compound; symmetry; system; functional; remark; EA [eV]
Mg2Sc2MnS6(110) surface; C2/m; film thickness 10.4 Å; DFT (r2SCAN); -; 3.83
VGeSb(100) surface; P4/nmm; film thickness 3.6 Å; r²SCAN+SOC; -; 4.35
ordered Mg0.5Cd0.5S0.5Te0.5(11-20) surface; R3m; film thickness 4.3 Å; r²SCAN+D3(BJ)-ATM; -; 3.15
AsSeCl; P3m1; atomically thin sheet, 2 ML; rev-vdW-DF2; doubtful; 4.29